Computed values

compound & symmetry & theory & density ρ [g/cm^3] & E$_{compound}$ − E$_{competing}$ phases [meV atom⁻¹] & atomization energy per atom [eV per atom] \\
\hline
RbKPbSnBr$_{2}$Cl$_{4}$ & P2$_{1}$/m, no. 11 & r2SCAN+rVV10 & 4.18 & 21 & 3.27 \\